Compound  System  Method  Remark  Intensity-weighted mean harmonic frequency [cm⁻¹]  Harmonic frequency with H replaced by D [cm⁻¹]
Q³ α-cristobalite SiO$_{2}$(101) surface (4.9 SiOH nm⁻²)  band of the bend of CH bonded to two C and Hf (mixed with the C-C stretch of CH bonded to two C and Hf; umbrella of CH3 bonded to N; the highest in wavenumber of 6 such; 3 modes per cell) at the reacting site before the step O-Hf(C5H5)(NMe2)(OH)* + H2O → O-Hf(C5H5)(OH)2* + HNMe2 (earlier: HfCp(NMe2)3 binds at O-H and loses NMe2 as HNMe2, then H2O replaces the grafted group's NMe2 with OH, releasing HNMe2), 1.6 nm² supercell  r²SCAN+rVV10  such values missed their lab check in r2SCAN+rVV10  1462  1295